Simulation summary

monoclinic Cs2BH4 [P2_1/m] was studied in r2SCAN+rVV10, where its formation energy from the elements equals -0.38 eV atom⁻¹.
Within BEEF-vdW, tetragonal Pd2MgTb2 [P4/mbm] is found to have a crystallographic density D_x of 8.02 g cm⁻³ and an electronic DOS g(E_F) of 0.77 per eV per atom.
Within r2SCAN, Be15InSn16P32 [P-4] is found to have a total magnetic moment per atom of 0.00 μ_B/atom.
Within r2SCAN, CuPdF4 [C2/m] (remark: the magnetic order is undecided) is found to have a largest atom-resolved magnetic moment of 1.37 Bohr magnetons, a μ_0M of 0.15 T and an E(lowest non-FM order) − E(FM) of -60 meV per magnetic atom.
Within r2SCAN+rVV10, rhombohedral In2YS4 [R-3m] is found to have a total magnetic moment per atom of 0.00 μ_B/atom.
orthorhombic Sb2Se3 [Pnma] was studied in r2SCAN, where its ε_∞ (r2SCAN) equals 14.95. Experiment gives it an electronic permittivity of 15.1 (Sb2S3 type, single crystal, along c, 90 K, infrared reflectivity).
orthorhombic CdCu2SiTe2Se2 [Fmm2] was studied in the study of doping limits (r2SCAN+rVV10, against HSE06's band edges), where its depth of the n-type pinning level below the bottom of the conduction band equals 0.61 eV, its VBM-referenced Fermi energy at the hole-doping limit equals -0.11 eV and its minimum of the electron and hole doping limits equals -0.11 eV.
orthorhombic AlLuO3 was studied in HSE06, where its volume per atom equals 9.9 Å^3/atom.
monoclinic SnIr2Tb2 [C2/c] was studied in r2SCAN, where its formation energy from the elements equals -0.93 eV atom⁻¹.
Within r2SCAN, Al2SnTe [I-42d] is found to have a bulk modulus B_0 of 47 GPa.
Interstitial Ga in GaAl3O6 [P-1] was studied in the study of a defect (r2SCAN, against HSE06's band edges), where its energy of formation of the defect with the Fermi energy at the gap centre, in the growth limit that favours it equals 4.62 eV and its energy to form the interstitial from its elemental reservoir at a mid-gap Fermi level equals 4.44 eV.
Within r2SCAN, the (110) surface of Ta2NbIr [Fm-3m] (remark: on (110), O next to Nb and Ta, H to Ir and Ta) is found to have an activation barrier E_a for H2O(ads) dissociation calculated with the r2SCAN functional of 0.21 eV, a r2SCAN dissociative adsorption energy of H2O (adjacent fragments) of -2.51 eV and an E_TS for H2O dissociation in r2SCAN of -0.617 eV.